First-principles data

Sr₂CeNpP₄ (P2/m, No. 10)
functional: r2SCAN+rVV10 shifted to the HSE06 gap
RI (long-wavelength limit): 3.64
optical dielectric constant: 13.2
index of refraction at 589 nm: 3.21
zero-frequency electronic birefringence Δn(0): 0.559
birefringence at 589 nm: 0.141
direct-transition absorption onset at α = 1 × 10⁴ cm⁻¹: 1.01 eV

BaP₂ (C2/m, No. 12)
functional: hybrid DFT (HSE06)
theoretical smallest direct gap: 0.58 eV
theoretical energy gap including spin-orbit interaction: 0.38 eV
theoretical lowest direct bandgap including spin-orbit interaction: 0.58 eV

BaCo₂(P₂O₇)₂ (P-1, No. 2)
functional: r2SCAN+U
elastic constant C24: 1.5 GPa
elastic constant C25: 2.4 GPa
elastic constant C26: -15.4 GPa
elastic constant C34: 4.9 GPa
elastic constant C35: 2.3 GPa
elastic constant C36: -5.9 GPa

GdCo₂B₂C (I4/mmm, No. 139)
functional: DFT (r2SCAN)
main component V_zz of the EFG tensor at Gd: 13.9 ×10²¹ V/m²
gadolinium electric field gradient (EFG) asymmetry parameter: 0.00
absolute value of the nuclear quadrupole coupling constant of gadolinium: 427 MHz
maximum gadolinium nuclear quadrupole resonance (NQR) frequency: 214 MHz
main component V_zz of the EFG tensor at Co: 5.05 ×10²¹ V/m²
cobalt electric field gradient (EFG) asymmetry parameter: 0.05